compound, case, functional, remark, result
"free-standing ZrO2 slab (parent phase: polar orthorhombic Pca21, orientation: (100), cation layers: 6)", "polar along c, each face carrying 1 HF per 26 Å² surface cell", LDA on r2SCAN+rVV10 geometries, not checked against measurements; the bare film is only metastable, "integral adsorption energy per HF, starting from the uncovered film (negative for exothermic uptake) -2.717 eV"
a free-standing (100) film of 8 cation layers cut from tetragonal (P42/nmc) Hf0.5Zr0.5O2, "indexed on a 3.6 × 3.6 × 5.2 Å cell, Hf and Zr in alternate planes, with 2 × (O replaced by 2 F) on each face per 37 Å² cell", r2SCAN+rVV10, not checked against measurements; the bare film is only metastable; it may have no barrier to the lower form; only metastable, "ΔE_rxn per O exchanged for 2 F (clean-slab reference, HF consumed, H2O formed, negative if favored) -2.535 eV; ionisation energy change ΔIE from the bare film (bulk band-edge reference, two-face average) 2.68 eV"